r2SCAN+rVV10//rev-vdW-DF2 run on cyclo[C(C(C)(CH2))CHCHC(CO)CHCH] adsorbed on Ru(10-11) (remark: the same calculation in rev-vdW-DF2 missed its lab check) finished: formation energy (against CH4(g), H2O(g) and H2(g)) = 8.87 eV
optB88-vdW//rev-vdW-DF2 run on atomic Ru adsorbed on Al-terminated RuAl(100) precovered with 7.4 Al per nm², 1.07 nm² cell (remark: the same calculation in rev-vdW-DF2 missed its lab check on clean surfaces) finished: formation energy (against Ru(s)) = 0.08 eV, change in adsorption energy from the clean surface (positive if weaker) = -1.29 eV
r2SCAN+rVV10//rev-vdW-DF2 run on H adsorbed on the Rh(111) surface with 2.5 preadsorbed EtCp ligands per nm², cell cross-section 1.57 nm^2 (remark: the same calculation in rev-vdW-DF2 missed its lab check on clean surfaces; the slab's lower magnetic state isn't used) finished: formation energy (against H2(g)) = -0.53 eV
HSE06 (relaxed in HSE06) run on interstitial O in amorphous InGaZnO4 (cooled at 270 K/ps), at a site where it rests at charge 0 as a peroxide ion, with O bonded to Zn at 1.94 Å, Zn at 1.98 Å, and O bonded to Zn at 1.93 Å, In at 2.15 Å, Fermi level at the conduction band minimum, against ½O2 (remark: a learned potential made the glass; not checked against measurements, and a related check on crystals missed; one site in one model) finished: formation energy (charge 0) = 1.08 eV, formation energy (charge -1) = 0.39 eV, formation energy (charge -2) = -0.38 eV
rev-vdW-DF2 run on Mo(CH2CHCH2)Cp adsorbed on Mo(110) (remark: this method missed its lab check) finished: formation energy (against Mo(s), CH4(g) and H2(g)) = 6.02 eV
r2SCAN run on interstitial O2 in a-Ga2O3, site next to a void, relaxing at q = 0 to triplet O2 with no O–metal bonds, Fermi level at the CBM, referenced to gas-phase O2 (remark: a learned potential made the glass; not checked against measurements, and a related check on crystals missed; without dispersion; one site in one model) finished: formation energy (charge 0) = 0.48 eV, formation energy (charge -1) = -0.70 eV, formation energy (charge -2) = -1.54 eV
HSE06 run on N occupying the oxygen site in amorphous 1:1:4 In-Ga-Zn oxide, O site with original O–Zn bond lengths of 1.94, 1.99, 2.01 and 2.02 Å, EF at the CBM, referenced to ½N2 and ½O2 (remark: a learned potential made the glass; not checked against measurements, and a related check on crystals missed; one site in one model; may include the glass's own relaxation) finished: formation energy (charge -1) = 3.80 eV
HISS run on N occupying the oxygen site in amorphous 2:2:1 In-Ga-Zn oxide, in place of an O atom that had three In neighbors at 2.05, 2.07 and 2.14 Å, Fermi level at the bottom of the conduction band, with 1/2 N2 and 1/2 O2 as references (remark: a learned potential made the glass; not checked against measurements, and a related check on crystals missed; one site in one model) finished: formation energy (charge +1) = 5.70 eV, formation energy (charge -1) = 3.81 eV
rev-vdW-DF2 run on atomic carbon adsorbed on iridium (211) (remark: this method missed its lab check) finished: formation energy (against CH4(g) and H2(g)) = 1.27 eV
RPBE//rev-vdW-DF2 run on cyclo[CCHCHCHCH] adsorbed on Al/Ni-terminated NiAl(110) precovered with 12.8 Al per nm², cell cross-section 0.94 nm^2 (remark: the same calculation in rev-vdW-DF2 missed its lab check on clean surfaces) finished: formation energy (against CH4(g) and H2(g)) = 7.08 eV, change in adsorption energy from the clean surface (positive if weaker) = -0.53 eV
rev-vdW-DF2 run on Ni(CH3C(O)CHC(CH2)O) adsorbed on Ni/Si-terminated NiSi(010) (axes b < a < c) (remark: this method missed its lab check) finished: formation energy (against Ni(s), CH4(g), H2O(g) and H2(g)) = 3.44 eV
HISS run on H interstitial near the interface between HfO2/SiO2 and Si0.75Ge0.25(001) strained to Si, 0.5 Å into the Si0.75Ge0.25 from interface 4, the lower (001) face of Si0.75Ge0.25 against SiO2, bonded to 1 Si at charge +1, bonded to 1 Si at charge -1, Fermi level at the VBM of Si0.75Ge0.25, against H2 molecules (remark: one site in one model; not checked against measurements) finished: formation energy (charge +1) = 0.44 eV, formation energy (charge 0) = 1.26 eV, formation energy (charge -1) = 1.74 eV
rev-vdW-DF2 run on OH adsorbed on Si-terminated CoSi2(111) precovered with 5.4 SiCl per nm², 1.12 nm² cell (remark: this method missed its lab check on clean surfaces) finished: formation energy (against H2O(g) and H2(g)) = -0.76 eV, change in adsorption energy from the clean surface (positive if weaker) = -0.06 eV
RPBE//rev-vdW-DF2 run on atomic Si adsorbed on Mo/Si-terminated tetragonal MoSi2(110) (remark: the same calculation in rev-vdW-DF2 missed its lab check) finished: formation energy (against SiH4(g) and H2(g)) = -0.25 eV